We ran DD-r2SCAN on a complex of an Y dopant on an Al site and a N vacancy in wurtzite aluminum nitride (minimum-energy configuration at every charge state) (remark: not checked against measurements) and found that its charge-state +1 relaxation volume, Fermi level pinned to the valence band edge is 9.2 Å^3, its relaxation volume in charge state +1 with the Fermi level at the conduction band minimum is 16.3 Å^3, its dΔE_f/dε for (001) in-plane biaxial strain (positive in tension), q = +1, ε_F = 0 at the VBM is -146 meV/%, its rate of change of the formation energy with uniaxial-stress tensile strain along [100], q = +1, Fermi energy at the valence band edge, lowest value over orientations is -68 meV/% and its max. dE_f/dε over orientations (uniaxial stress ∥ [100], tensile ε > 0, q = +1, E_F = E_VBM) is -20 meV/%.
When Pd on Sn's site in rutile SnO2 in P42/mnm (in its lowest form at each charge) is calculated with HSEsol (remark: not checked against measurements), the relaxation volume in charge state 0 is -4.9 Å^3, the dE_f/dε for biaxial strain in the (001) plane, tension positive, q = 0 is 84 meV/% and the ∂E_form/∂ε for [100] uniaxial loading with free lateral relaxation, tensile strain positive, charge 0 is 17 meV/%.
When a complex of a Hf dopant on an Al site and an O interstitial in alpha-alumina in R-3c, #167 (minimum-energy configuration at every charge state) is calculated with DD-r2SCAN (remark: not checked against measurements), the charge-state +1 relaxation volume, Fermi level pinned to the valence band edge is 19.0 Å^3, the relaxation volume in charge state +1 with the Fermi level at the conduction band minimum is 27.0 Å^3, the dΔE_f/dε for (001) in-plane biaxial strain (positive in tension), q = +1, ε_F = 0 at the VBM is -483 meV/%, the rate of change of the formation energy with uniaxial-stress tensile strain along [100], q = +1, Fermi energy at the valence band edge, lowest value over orientations is -315 meV/% and the max. dE_f/dε over orientations (uniaxial stress ∥ [100], tensile ε > 0, q = +1, E_F = E_VBM) is -48 meV/%.
We ran DD-r2SCAN on a complex of a N dopant on an O site and a Sr dopant on a Hf site in o-hafnium oxide in Pca21, #29 (minimum-energy configuration at every charge state) (remark: not checked against measurements) and found that its charge-state +1 relaxation volume, Fermi level pinned to the valence band edge is 17.9 Å^3, its relaxation volume in charge state +1 with the Fermi level at the conduction band minimum is 19.7 Å^3, its dΔE_f/dε for (001) in-plane biaxial strain (positive in tension), q = +1, ε_F = 0 at the VBM is -403 meV/% and its strain sensitivity of the charged-state formation energy at the VBM, q = +1, uniaxial tensile stress along [100], signed per unit tensile strain is -56 meV/%.
When a complex of a Sb substitutional and a Te substitutional in c-silicon (minimum-energy configuration at every charge state) is calculated with HSE (remark: the pair may not be bound), the charge-state +2 relaxation volume, Fermi level pinned to the valence band edge is 25.2 Å^3, the relaxation volume in charge state +2 with the Fermi level at the conduction band minimum is 19.5 Å^3, the dΔE_f/dε for (001) in-plane biaxial strain (positive in tension), q = +2, ε_F = 0 at the VBM is -194 meV/%, the rate of change of the formation energy with uniaxial-stress tensile strain along [110], q = +2, Fermi energy at the valence band edge, lowest value over orientations is -106 meV/% and the max. dE_f/dε over orientations (uniaxial stress ∥ [110], tensile ε > 0, q = +2, E_F = E_VBM) is -75 meV/%.
We ran r²SCAN on a complex of a P dopant on a Si site and a Ti dopant on a Si site in 4H-silicon carbide (minimum-energy configuration at every charge state) (remark: not checked against measurements) and found that its charge-state +1 relaxation volume, Fermi level pinned to the valence band edge is 2.7 Å^3, its relaxation volume in charge state +1 with the Fermi level at the conduction band minimum is 3.1 Å^3, its dΔE_f/dε for (001) in-plane biaxial strain (positive in tension), q = +1, ε_F = 0 at the VBM is -150 meV/%, its rate of change of the formation energy with uniaxial-stress tensile strain along [100], q = +1, Fermi energy at the valence band edge, lowest value over orientations is -79 meV/% and its max. dE_f/dε over orientations (uniaxial stress ∥ [100], tensile ε > 0, q = +1, E_F = E_VBM) is -47 meV/%.
When Cr at an interstitial site in cubic indium phosphide in F-43m, #216 (in the most stable geometry along its diffusion pathway) is calculated with GGA-PBEsol (remark: the same calculation in r2SCAN missed its lab check), the charge-state +1 relaxation volume, Fermi level pinned to the valence band edge is 9.7 Å^3 and the relaxation volume in charge state +1 with the Fermi level at the conduction band minimum is 22.5 Å^3.
When a complex of an Al dopant on an Y site and a Ge dopant on an Y site in cubic yttrium oxide in Ia-3, #206 (minimum-energy configuration at every charge state) is calculated with DD-r2SCAN (remark: not checked against measurements), the charge-state -1 relaxation volume, Fermi level pinned to the valence band edge is -7.7 Å^3, the relaxation volume in charge state -1 with the Fermi level at the conduction band minimum is -12.4 Å^3, the (dE_f/dε_∥)_min over orientations, (001) biaxial strain, tension positive, q = -1, E_F = E_VBM is 43 meV/%, the maximum dE_f/dε over defect orientations for biaxial tensile strain in the (001) plane, q = -1, E_F at the VBM is 102 meV/%, the rate of change of the formation energy with uniaxial-stress tensile strain along [110], q = -1, Fermi energy at the valence band edge, lowest value over orientations is 1 meV/% and the max. dE_f/dε over orientations (uniaxial stress ∥ [110], tensile ε > 0, q = -1, E_F = E_VBM) is 64 meV/%.
We ran r²SCAN on F on N's site next to Sc on Ga's site in wurtzite GaN in P63mc (in its lowest form at each charge) (remark: not checked against measurements) and found that its charge-state +2 relaxation volume, Fermi level pinned to the valence band edge is 11.3 Å^3, its relaxation volume in charge state +2 with the Fermi level at the conduction band minimum is 22.7 Å^3, its dΔE_f/dε for (001) in-plane biaxial strain (positive in tension), q = +2, ε_F = 0 at the VBM is -307 meV/%, its rate of change of the formation energy with uniaxial-stress tensile strain along [100], q = +2, Fermi energy at the valence band edge, lowest value over orientations is -106 meV/% and its max. dE_f/dε over orientations (uniaxial stress ∥ [100], tensile ε > 0, q = +2, E_F = E_VBM) is -99 meV/%.
We ran r²SCAN on C on Si's site next to Ge on Si's site in alpha-quartz SiO2 in P3221 (in its lowest form at each charge) (remark: not checked against measurements) and found that its charge-state +1 relaxation volume, Fermi level pinned to the valence band edge is -11.6 Å^3 and its relaxation volume in charge state +1 with the Fermi level at the conduction band minimum is 3.3 Å^3.
We ran DD-r2SCAN on a complex of an Al dopant on a Si site and a N dopant on an O site in zircon-type hafnium silicate (minimum-energy configuration at every charge state) (remark: not checked against measurements) and found that its charge-state +3 relaxation volume, Fermi level pinned to the valence band edge is 7.7 Å^3 and its relaxation volume in charge state +3 with the Fermi level at the conduction band minimum is 19.3 Å^3.
When a complex of a C dopant on an O site and a Si dopant on a Zr site in monoclinic zirconia in P21/c, #14 (minimum-energy configuration at every charge state) is calculated with HSE (remark: not checked against measurements), the charge-state -2 relaxation volume, Fermi level pinned to the valence band edge is 7.5 Å^3, the relaxation volume in charge state -2 with the Fermi level at the conduction band minimum is 8.6 Å^3, the dΔE_f/dε for (001) in-plane biaxial strain (positive in tension), q = -2, ε_F = 0 at the VBM is -48 meV/% and the strain sensitivity of the charged-state formation energy at the VBM, q = -2, uniaxial tensile stress along [100], signed per unit tensile strain is -97 meV/%.
When an Ir dopant on a Ga site in zincblende gallium phosphide (minimum-energy configuration at every charge state) is calculated with HSE (remark: the spin is unsure; not checked against measurements), the charge-state -1 relaxation volume, Fermi level pinned to the valence band edge is -3.2 Å^3, the relaxation volume in charge state -1 with the Fermi level at the conduction band minimum is 0.0 Å^3, the dΔE_f/dε for (001) in-plane biaxial strain (positive in tension), q = -1, ε_F = 0 at the VBM is 20 meV/% and the strain sensitivity of the charged-state formation energy at the VBM, q = -1, uniaxial tensile stress along [110], signed per unit tensile strain is 10 meV/%.
When a complex of a Sc dopant on a Hf site and a Sr dopant on a Hf site in HZO (HfZrO4) in Pc, #7 (alloy with ordered site occupancies, energetically preferred defect structure taken separately for each charge) is calculated with r²SCAN (remark: not checked against measurements), the charge-state -1 relaxation volume, Fermi level pinned to the valence band edge is 14.1 Å^3, the relaxation volume in charge state -1 with the Fermi level at the conduction band minimum is 12.0 Å^3, the dΔE_f/dε for (001) in-plane biaxial strain (positive in tension), q = -1, ε_F = 0 at the VBM is -178 meV/% and the strain sensitivity of the charged-state formation energy at the VBM, q = -1, uniaxial tensile stress along [100], signed per unit tensile strain is -68 meV/%.